HSE06 predicts that V2SbP3O12 (space group C2/c) has a calculated band gap of 3.13 eV.
r2SCAN+U gives MgV4O20P4 (space group P1) a calculated band gap of 0.66 eV.
HSE06 gives LaBa2F7 (space group Cm) a calculated band gap of 8.26 eV.
HSE06 gives KCs3Po2O6 (space group P-3m1) a calculated band gap of 4.31 eV.
r²SCAN gives GaAgTl2F6 (space group Fm-3m) a calculated band gap of 3.24 eV.
r²SCAN predicts that CaNbRh2 (space group P4/mmm) has a calculated band gap of 0.00 eV.
HSE06 predicts that C12H10Br2N2 (space group P21/c) has a calculated band gap of 3.86 eV.
r2SCAN+U+rVV10 predicts that V2RbBr8 (space group P-1) has a calculated band gap of 0.00 eV.
HSE06 predicts that C5H7Cl3O (space group P21/c) has a calculated band gap of 5.27 eV.
r2SCAN+rVV10 predicts that FrRbAg2Te2 (space group P-3m1) has a calculated band gap of 0.85 eV.
HSE06 predicts that Mo2MnBaO8 (space group R-3) has a calculated band gap of 3.88 eV.
HSE06 gives Nd(NO3)3·6H2O (space group P-1) (remark: 4f levels left out) a calculated band gap of 5.36 eV.
HSE06 gives SnTl4S3 (space group P4/ncc) a calculated band gap of 0.80 eV.
r²SCAN predicts that Zn2Co7Y3 (space group R-3m) has a calculated band gap of 0.00 eV.
HSE06 predicts that Ca3P2S8 (space group P-3m1) has a calculated band gap of 2.39 eV.
r2SCAN+rVV10 predicts that LuMnInSe3 (space group Cmcm) has a calculated band gap of 1.48 eV.